Computed values

r2SCAN run on P at the coincidence interface of Cu(111) with Ta-terminated trigonal Ta2N(0001), one solute atom per 0.72 nm², matched at 13:9 surface cells, rotated by 13.9°, Ta2N strained by -1.2% and -1.2% (remark: this method missed its lab check; an idealized interface, with no sites tried inside the Ta2N; the conductor would break within itself first) finished: Rice-Wang embrittlement energy per solute atom, signed negative for embrittlers and positive for cohesion enhancers, solute ending up on the Ta2N fracture surface = -1.46 eV, change in interfacial work of separation ΔW_sep per area, solute on the Ta2N side after fracture = -0.33 J m⁻²
r2SCAN with half a core hole run on amorphous InGaZnO4, O atom (neighbours Ga at 1.93 Å (which has 4 O), Zn at 1.95 Å (5 O), Ga at 1.97 Å (5 O)), defect-free, quenched sample 4, 1 eV broadening, energy scale calibrated to ZnO's measured peak (remark: such values missed their lab check; a learned potential made the glass) finished: O K-edge absorption onset at a cross section of 0.25 Mb = 531.89 eV, absorption-weighted mean photon energy ⟨E⟩ at the O K edge from 528 to 548 eV = 539.12 eV, photon energy of the 1st of 4 absorption maxima at the oxygen K edge = 534.6 eV, position of the 2nd of 4 oxygen K-edge absorption peaks = 538.7 eV, O K-edge absorption peak energy (3rd of 4 peaks) = 541.5 eV, E_peak (O K-edge XAS, peak 4 of 4) = 545.3 eV
ωB97M-V//ωB97X-D3(BJ) run on Sc(SH)3⁻(g) → Sc(SH)2(g) + SH⁻(g) (remark: not checked against measurements) finished: energy change on dissociation at 0 K = 3.19 eV
optB88-vdW//rev-vdW-DF2 run on Co(CO)3(NO)* on Si-terminated CoSi2(111) precovered with 16.1 Si*/nm², slab area 1.12 × 10⁻¹⁴ cm² per cell (remark: the same calculation in rev-vdW-DF2 missed its lab check on clean surfaces; it binds differently on the clean surface) finished: weakening of adsorption relative to the clean surface (positive if weaker) = -0.40 eV
r2SCAN run on Al-site Ru at the [001] symmetric tilt Σ5 (210) boundary in the L1₂ intermetallic Al3Sc, Al-site substitution at the loosest site, GB area per solute 1.12 nm² (remark: not checked against measurements) finished: solute segregation energy, referenced to a substitutional site in bulk Al3Sc (negative values favour segregation) = -0.97 eV
rev-vdW-DF2 run on adsorbate-free Au(111) surface, ordered monolayer of the thiol C10H5F17S (R-SH → RS* + ½ H2, R = 1H,1H,2H,2H-perfluorodecyl), packing density 2.29 molecules/nm², 1 per supercell (remark: without the metal adatoms that real thiolates bind; without the herringbone reconstruction) finished: N_gauche in the tails = 0 per cell, average number of bonds formed with the substrate = 2 per molecule, average S–Au bond length (molecule–surface) = 2.47 angstrom
r2SCAN + dilute-defect thermodynamics run on Al3Nb (I4/mmm), interstitial Al, D022 structure (remark: not checked against measurements; a host atom left its site as it relaxed; may not be converged with the cell's size) finished: effective defect formation energy in the stoichiometric compound at low temperature = 3.55 eV
rev-vdW-DF2 run on the reaction TaI4* → TaI3* + I* on Si-terminated TaSi2(10-12) (remark: this method missed its lab check) finished: reaction barrier measured from the adsorbed reactant = 0.02 eV